Computed values

Task: estimate the r2SCAN result for a freestanding sheet of ordered In0.5Al0.5Se0.5Te0.5 (#156) (2 layers) (remark: doubtful).
Answer: electron affinity (EA) 3.85 eV

Task: estimate the RPBE+D3 result for the (110) face of zinc-blende aluminum phosphide (#216) (3.9 Å film).
Answer: electron affinity (EA) 3.67 eV

Q: What does PBE give for the (11-20) face of ferroelectric lithium tantalate (#161) (7.7 Å film)?
A: The electron affinity (EA) is 3.85 eV.

Q: What does PBE+D3(BJ) give for a freestanding sheet of WSeTe (#160) (1 layer) (remark: doubtful)?
A: The electron affinity (EA) is 3.11 eV.

Task: estimate the PBEsol result for a S-on-Cl substitution in a sheet of cadmium chloride (1 in 24) (remark: doubtful).
Answer: electron affinity (EA) 6.98 eV

Task: estimate the PBE result for the (010) surface of Cd3Zn2Se4Te (Cm) (4.3 Å film).
Answer: electron affinity (EA) 3.66 eV

Task: estimate the WC result for the (0001) face of GaAlO3 (#148) (17.9 Å film).
Answer: electron affinity (EA) 3.09 eV

Task: estimate the PBE+D3(BJ) result for a sheet of In6Se5S (Cm) (1 layer) (remark: doubtful).
Answer: electron affinity (EA) 4.41 eV

Q: What does HSE06 give for the (001) face of SnGe2O6 (#15) (5.3 Å film)?
A: The electron affinity (EA) is 5.19 eV.

Q: What does PBEsol give for the (10-11) surface of Mg3P2 (P-3m1) (12.5 Å film)?
A: The electron affinity (EA) is 4.20 eV.

Task: estimate the HSEsol result for the (100) face of BiCuSeO (#129) (4.0 Å film).
Answer: electron affinity (EA) 3.41 eV

Task: estimate the PBEsol result for the (100) face of lanthanum tantalate (#119) (4.0 Å film).
Answer: electron affinity (EA) 2.47 eV

Task: estimate the revTPSS result for the (10-10) face of wurtzite aluminum nitride (8.1 Å film).
Answer: electron affinity (EA) 2.89 eV
In experiments on AlN (wurtzite, P63mc), the electron affinity is 1.9 eV (298 K).

Q: What does PBE+D3(BJ) give for a sheet of MgZnCl4 (P2/m) (1 layer)?
A: The electron affinity (EA) is 3.33 eV.

Q: What does PBEsol give for the (110) face of Nowotny–Juza lithium zinc nitride (6.9 Å film)?
A: The electron affinity (EA) is 2.37 eV.

Task: estimate the PBEsol result for a freestanding sheet of ordered Hf0.5Zr0.5STe0.25Se0.75.
Answer: electron affinity (EA) 5.31 eV

Task: estimate the PBEsol result for the (11-20) face of Al3As2Sb (#156) (8.3 Å film).
Answer: electron affinity (EA) 4.32 eV

Task: estimate the HSE06@PBE result for a film with its surfaces parallel to the (0001) planes of silica (about 7 Å thick, with S for the outermost O).
Answer: electron affinity (EA) 3.88 eV

Q: What does PBEsol give for the (10-10) face of wurtzite magnesium telluride (7.9 Å film)?
A: The electron affinity (EA) is 3.42 eV.

Q: What does PBEsol give for the (0001) face of corundum (alumina) (6.6 Å film)?
A: The electron affinity (EA) is 1.99 eV.
When Al2O3 (phase not stated) is measured, the electron affinity is 1.92 eV.

Task: estimate the PBEsol+D3 result for the (001) face of rutile tin dioxide (8.0 Å film).
Answer: electron affinity (EA) 5.84 eV
Measurements on SnO2 (P42/mnm) find an electron affinity of 4.9 eV.

Q: What does HSE06 give for a freestanding sheet of copper(I) iodide (#156) (1 layer)?
A: The electron affinity (EA) is 2.20 eV.
Experiment gives CuI (F-43m) an electron affinity of 3 eV.

Task: estimate the r2SCAN result for the (110) face of copper diphosphide (#14) (3.5 Å film).
Answer: electron affinity (EA) 4.55 eV

Task: estimate the HSEsol result for the (100) face of ordered PbS0.5Se0.5 (#31) (4.3 Å film).
Answer: electron affinity (EA) 3.05 eV